Simulation summary

monoclinic ScLuY2O6 (space group P21/c); DFT-PBEsol; heat of formation -3.59 eV atom⁻¹
trigonal Pt2RuSc3 (space group P-3m1); DFT-PBEsol; heat of formation -1.01 eV atom⁻¹
monoclinic PdEuKO3 (space group C2/m); DFT-PBEsol; heat of formation -1.82 eV atom⁻¹
Ni2AgAl3 (space group P3m1); DFT (LDA) (remark: doubtful: it includes the strain energy of another functional's geometry); heat of formation -0.20 eV atom⁻¹
hexagonal Ti2CAs (space group P63/mmc); PET-MAD-S 1.6 (machine-learned potential); heat of formation -1.10 eV atom⁻¹
monoclinic CdCu2GeS3Se (space group Cm); DFT-PBEsol; heat of formation -0.41 eV atom⁻¹
ZrPd2Sb (space group P63/mmc); DFT-r2SCAN; heat of formation -0.73 eV atom⁻¹
orthorhombic Ga12Ni3Fe (space group Amm2); DFT (LDA) (remark: doubtful: it includes the strain energy of another functional's geometry); heat of formation -0.26 eV atom⁻¹
triclinic Fe2Ge8As3P5 (space group P1); DFT-PBEsol; heat of formation -0.17 eV atom⁻¹
orthorhombic Al5PSb4 (space group Imm2); WC; heat of formation -0.22 eV atom⁻¹
MgSc3Ru2 (space group P4/mmm); DFT-HSE06 (remark: doubtful: it includes the strain energy of another functional's geometry); heat of formation -0.61 eV atom⁻¹
tetragonal Au4NiY5 (space group P4/mmm); SevenNet-l3i5 (machine-learned potential); heat of formation -0.77 eV atom⁻¹
monoclinic As2Sb2TeSe2 (space group Pm); DFT (LDA) (remark: doubtful: it includes the strain energy of another functional's geometry); heat of formation -0.08 eV atom⁻¹
orthorhombic Sn4In2NiSc2 (space group Cmmm); DFT-PBEsol; heat of formation -0.43 eV atom⁻¹
monoclinic SnSrBaTe3 (space group C2); DFT-PBEsol; heat of formation -1.22 eV atom⁻¹
trigonal ZnSrO2 (space group P3121); DFT-PBEsol; heat of formation -2.13 eV atom⁻¹
trigonal Sn2Ni2ScLa (space group P-3m1); DFT (LDA) (remark: doubtful: it includes the strain energy of another functional's geometry); heat of formation -0.70 eV atom⁻¹
rhombohedral Ga2Ru3V3 (space group R3m); vdW-DF3-opt2 (remark: doubtful: it includes the strain energy of another functional's geometry); heat of formation -0.35 eV atom⁻¹
Rb2ZrBr6 (space group Fm-3m); DFT-r2SCAN; heat of formation -2.00 eV atom⁻¹
orthorhombic Zn2PdBa (space group Cmcm); DFT-PBEsol; heat of formation -0.42 eV atom⁻¹
tetragonal Ga4InSb5 (space group I-4); DFT-r2SCAN; heat of formation -0.23 eV atom⁻¹
monoclinic TiWZr2Te8 (space group C2/m); DFT (LDA) (remark: doubtful: it includes the strain energy of another functional's geometry); heat of formation -0.53 eV atom⁻¹
monoclinic Al2In2PSb3 (space group Cm); DFT-r2SCAN; heat of formation -0.29 eV atom⁻¹
tetragonal Al2CaTe4 (space group P4/nbm); DFT-PBEsol; heat of formation -0.75 eV atom⁻¹